compound; space group; system; functional; remark; result
NbAs; I41md; -; LDA; -; lowest optical phonon at the zone centre (negative if imaginary) 150.6 cm⁻¹
1T-TiSe2; P-3m1; -; PBE+D3(BJ); -; bulk modulus 44 GPa
tetragonal PbCoF4 (lead cobalt fluoride); #140; -; PBE+U; -; "lattice constant a 5.770 Å; lattice constant c 11.17 Å"
GeSb2Se4; -; ultrathin sheet, in-plane uniaxial ε = +2%, ⊥ shortest lattice translation, other dimensions kept constant; PBE; doubtful; work function 4.9 eV
monoclinic La4Y2O9 (lanthanum yttrium oxide); #12; 5 GPa; r2SCAN; -; mean electron mass 1.17 electron masses
rhombohedral double perovskite Ba2BiSbO6; -; -; MACE-MPA-0 (machine-learned potential); doubtful: the cell is unstable against strain in DFT; "shear modulus (Hill average) 43.90 GPa; Young's modulus (Hill average) 117.5 GPa; elastic constant C11 184.9 GPa; elastic constant C12 109.9 GPa; elastic constant C13 82.08 GPa; elastic constant C33 173.4 GPa"
tetragonal intermetallic Ag3In2Sn; #123; -; LDA; -; energy of formation 0.0 eV per atom
orthorhombic Si2CN4; #41; +2.4% (001) biaxial strain; PBE; -; calculated band gap 4.3 eV